Simulation summary

[r2SCAN] RhB [P63/mmc]: ΔEf = -0.4 eV per atom
[r2SCAN] tetragonal Sc15Ti16N32 [P-4m2]: ΔEf = -2.0 eV per atom
[r2SCAN] LiTiWCo2As3 [P3m1]: ΔEf = -0.5 eV per atom
[r2SCAN] SbAs3O6 [R3c]: ΔEf = -1.2 eV per atom
[r²SCAN+U] orthorhombic CuTa2O6 (copper(II) tantalate) [Pbcn]: ΔEf = -2.7 eV per atom
[HSE06] tetragonal Li4Cu2NbVS8 [P-4m2]: ΔEf = -1.1 eV per atom
[PBEsol] hexagonal Ti5RhSb3 [P63/mcm]: ΔEf = -0.6 eV per atom
[r²SCAN+rVV10] rhombohedral Ca2TeIBr [R3m]: ΔEf = -2.0 eV per atom
[r2SCAN] B2AsP [Pmn21]: ΔEf = -0.3 eV per atom
[r²SCAN+U] trigonal TiW18O38 [P3]: ΔEf = -2.0 eV per atom
[r²SCAN+rVV10] tetragonal PbAl2Te4 [I422]: ΔEf = -0.5 eV per atom
[r2SCAN] tetragonal Zr10Co9CuSn2Bi8 [P-4]: ΔEf = -0.4 eV per atom
[r²SCAN+rVV10] rhombohedral MgHfN2 [R-3m]: ΔEf = -1.8 eV per atom
[r²SCAN+U] Fe3OF5 [Cmmm]: ΔEf = -2.4 eV per atom
[r2SCAN] MnGeTe2 [R-3m]: ΔEf = -0.2 eV per atom
[r2SCAN] orthorhombic Cs3Ti2O2Br7 [Cmcm]: ΔEf = -2.1 eV per atom